| compound | case | method | remark | result |
|---|---|---|---|---|
| amorphous HfO2 bearing 6.7 OH per nm², with adsorbed HfCl4 | 0.84 intact molecules per nm² | RPA@PBEsol//r2SCAN+rVV10 | not checked against measurements; one small patch, and a learned potential made the glass | adsorption energy (negative if bound) -2.64 eV |
| N2H4/Si(111):CH3, with each top-layer Si bonded to a single CH3 | 0.87 intact molecules per nm² | ωB97M-V//r2SCAN+rVV10 | not checked against measurements | adsorption energy (negative if bound) -0.22 eV |
| HCHO adsorbed on Al-terminated Al3Ti(110) | - | optB88-vdW//rev-vdW-DF2 | the same calculation in rev-vdW-DF2 missed its lab check | adsorption energy (negative if bound) -1.70 eV; formation energy (against CH4(g), H2O(g) and H2(g)) 0.56 eV |
| SiMe3(NMe2) adsorbed on bare GaAs(110) | 0.74 intact molecules per nm² | RPBE-D3//r2SCAN+rVV10 | the same calculation in r2SCAN+rVV10 missed its lab check | adsorption energy (negative if bound) -0.76 eV |
| CH3CCC(CH3)O adsorbed on the Al/Rh-terminated RhAl(110) surface | - | r2SCAN+rVV10//rev-vdW-DF2 | the same calculation in rev-vdW-DF2 missed its lab check | adsorption energy (negative if bound) -3.04 eV; formation energy (against CH4(g), H2O(g) and H2(g)) 5.26 eV |
| Co(CO)3(NO)-adsorbed α-quartz SiO2 (0001) surface, 9.7 geminal silanol groups/nm² | 0.70 intact molecules per nm² | rev-vdW-DF2//r2SCAN+rVV10 | the same calculation in r2SCAN+rVV10 missed its lab check | adsorption energy (negative if bound) -0.37 eV |
| imidazole adsorbed on amorphous Si3N4 with 4.3 NH2 and 4.3 NH per nm² | 0.86 intact molecules per nm² | r2SCAN+rVV10 in VASP | not checked against measurements; one small patch, and a learned potential made the glass; the surface is metastable, as it has a lower form | adsorption energy (negative if bound) -0.99 eV |
| H2S on a free-standing MoS2 monolayer | 0.72 intact molecules per nm² | r2SCAN+rVV10 in VASP | not checked against measurements | adsorption energy (negative if bound) -0.17 eV |
| EtSH adsorbed on bare Rh(111) | coverage 1.01 per nm², intact | rev-vdW-DF2 | the same calculation in r2SCAN+rVV10 missed its lab check; at best metastable, as a reacted form is lower in r2SCAN+rVV10 | adsorption energy (negative if bound) -1.57 eV |
| benzene adsorbed on fluorinated α-Al2O3(0001), with 15.3 bridging F per nm² | 0.73 intact molecules per nm² | ωB97M-V//r2SCAN+rVV10 | not checked against measurements | adsorption energy (negative if bound) -0.41 eV |
| atomic Cl adsorbed on Ge(100)-(2×1), with one Cl on each dimer atom | coverage of 0.78 nm⁻² | RPBE-D3//r2SCAN+rVV10 | not checked against measurements; a self-trapped state could be lower; the gap nearly closes, so it's sensitive to the cell and method; a bond of the surface opens | adsorption energy (negative if bound) -1.54 eV; adsorption energy (against half a free Cl2 molecule) -0.25 eV |
| SiH3(NiPr2) adsorbed at the bare (101) facet of anatase-phase TiO2 | 0.86 intact molecules per nm² | r2SCAN+rVV10 | not checked against measurements | adsorption energy (negative if bound) -0.89 eV |
| CH3NCH2 adsorbed on the Ni(111) surface | - | r2SCAN+rVV10//rev-vdW-DF2 | the same calculation in rev-vdW-DF2 missed its lab check | adsorption energy (negative if bound) -1.51 eV; formation energy (against CH4(g), NH3(g) and H2(g)) 1.98 eV |
| CO* on Ru(0001) at a CO precoverage of 7.9 nm⁻² | lateral cell area: 1.02 nm² | rev-vdW-DF2 | this method missed its lab check on clean surfaces | adsorption energy (negative if bound) -1.77 eV; change in adsorption energy from the clean surface (positive if weaker) 0.26 eV |
| Ir(acac)(CO)2 adsorbed on Ir(111) precovered with 5.6 NH per nm² | 1.61 nm² cell, acac: acetylacetonate | RPBE//rev-vdW-DF2 | the same calculation in rev-vdW-DF2 missed its lab check on clean surfaces; the layer rearranges into a higher form than its reference, and a lower one may exist; the layer has a lower arrangement that the search missed; the search may have missed a lower arrangement of the layer | adsorption energy (negative if bound) 0.47 eV; change in adsorption energy from the clean surface (positive if weaker) 1.43 eV |
| acetic acid adsorbed on hydroxylated hexagonal La2O3(0001), with 10.0 OH per nm² | 0.83 intact molecules per nm² | r2SCAN+rVV10 | not checked against measurements; one of several forms of this termination; the surface is metastable, as it has a lower form; at best metastable, as a reacted form is lower in r2SCAN+rVV10; a bond of the surface opens | adsorption energy (negative if bound) -0.88 eV |
| HiPr-amd adsorbed on Al/Co-terminated CoAl(110) | HiPr-amd: N,N'-diisopropylacetamidine | RPBE//rev-vdW-DF2 | the same calculation in rev-vdW-DF2 missed its lab check; the program warned about an electronic state | adsorption energy (negative if bound) 0.53 eV; formation energy (against CH4(g), NH3(g) and H2(g)) 8.78 eV |
| (benzene)(1,3-cyclohexadiene)ruthenium adsorbed on bare W(110) | 0.88 intact molecules per nm² | vdW-DF2 | the same calculation in r2SCAN+rVV10 missed its lab check; partly dissociated, with a bond stretched by over 18% | adsorption energy (negative if bound) -0.69 eV |
| RuO4 precursor or reactant on a fluorinated monoclinic ZrO2(-111) surface with 18.0 fluorine atoms per nm² | 0.75 intact molecules per nm² | ωB97M-V//r2SCAN+rVV10 | not checked against measurements; the surface is metastable, as it has a lower form | adsorption energy (negative if bound) -0.67 eV |
| BH3 adsorbed on Mo(110) with an O precoverage of 10.7 nm⁻² | lateral cell area: 1.12 nm² | r2SCAN+rVV10//rev-vdW-DF2 | the same calculation in rev-vdW-DF2 missed its lab check on clean surfaces; the layer has a lower arrangement that the search missed | adsorption energy (negative if bound) -2.27 eV; change in adsorption energy from the clean surface (positive if weaker) 0.91 eV |
| SiCl3OCH(CH2N(CH3)2)(CH3) adsorbed on Si-terminated NiSi2(111) | - | r2SCAN+rVV10//rev-vdW-DF2 | the same calculation in rev-vdW-DF2 missed its lab check | adsorption energy (negative if bound) -1.29 eV; formation energy (against CH4(g), NH3(g), H2O(g), SiH4(g), HCl(g) and H2(g)) 0.25 eV |
| BCl3 on the bare surface of amorphous InGaZnO4 | 0.86 intact molecules per nm² | HSE06-D3//r2SCAN+rVV10 | not checked against measurements; partly dissociated, with a bond stretched by over 18%; one small patch, and a learned potential made the glass; at best metastable, as a reacted form is lower in r2SCAN+rVV10 | adsorption energy (negative if bound) -2.40 eV |
| AlMe2Cl adsorbed on bare CoSi2(111), ending in a Si-Co-Si trilayer | 0.91 intact molecules per nm² | vdW-DF2 | not checked against measurements; counts from the monomer, though the vapour can be largely dimers; at best metastable, as a reacted form is lower in r2SCAN+rVV10 | adsorption energy (negative if bound) -0.40 eV |
| imidazole adsorbed on bare Cu2O(111) | 0.81 intact molecules per nm² | rev-vdW-DF2//r2SCAN+rVV10 | - | adsorption energy (negative if bound) -1.78 eV |